| formula | space group | system | method | calculated direct gap Eg,dir [eV] | experimental value |
|---|---|---|---|---|---|
| CdHgTe2 | Pmc21 | (110) surface, 8.0 Å thin film | HSE | 1.685 | - |
| MgCd2SeTe2 | Cm | - | GGA-PBEsol | 0.990 | - |
| Zn2SSe | R3m | - | HSE | 2.709 | - |
| NaBiSSe | R3m | (11-20) surface, 4.1 Å film | HSE06@PBE | 3.085 | - |
| LaYO3 | P3m1 | (11-20) surface, 3.8 Å thin film | PBE0@PBE | 5.303 | - |
| GeSb2S2Te2 | R3m | - | rev-vdW-DF2 | 0.664 | - |
| rutile TiO2 | P42/mnm | (001) surface, 8.8 Å thin film | r²SCAN | 2.944 | bulk TiO2 (rutile, P42/mnm): smallest direct gap = 3.2 eV |
| AlGaN2 | P-4m2 | (100) surface, 4.7 Å thin film | PBE0 | 3.444 | - |